Computed values

| formula | space group | case | theory | remark | result |
|---|---|---|---|---|---|
| RbBiTe2 | P63/mmc | - | DFT-PBE | - | lowest optical phonon at the zone centre (negative if imaginary) 21.88 cm⁻¹ |
| SnZnTe₂ | P6̄m2 | - | rev-vdW-DF2 | doubtful: it includes the strain energy of another functional's geometry | formation energy -0.21 eV per atom |
| ZrC | P6₃/mmc | pressure: 5 GPa | DFT-PBE | - | density of states at the Fermi level 0.144 states/eV per atom; mean Fermi velocity 6.812 10⁵ m/s |
| LaPdGa2 | Cmmm | - | PET-OMAD-S (machine-learned potential) | - | formation energy -0.76 eV per atom |
| TiNbSi2 | Immm | - | PET-MAD-S 1.6 (machine-learned potential) | - | volume 15.1 Å³ per atom |
| TiGe₂TaO₆ | Fm3̄m | - | PET-OMAD-S (machine-learned potential) | - | volume 12.0 Å³ per atom |
| HfSi₅C₅Sn | P3m1 | pressure: 10 GPa | DFT-PBEsol | - | volume 12.2 Å³ per atom |
| BaSrHf2Pd4Bi4 | R3m | - | DFT-PBE | doubtful: it includes the strain energy of another functional's geometry | formation energy -0.61 eV per atom |